Computed values

When TlY2BiO7 (space group P-1) is calculated with r2SCAN, the volume is 13.9 Å³ per atom. We ran r2SCAN on cubic B2 N4 Sr3 (space group Fd3̄m, #227) and found that its volume is 16.6 Å³ per atom. We ran r2SCAN on trigonal N3 Pt2 Ti4 (space group P3̄m1, #164) and found that its volume is 11.6 Å³ per atom. When rhombohedral As6 Ca1 La4 Na1 Pt6 (space group R3̄, #148) is calculated with r2SCAN, the volume is 22.3 Å³ per atom.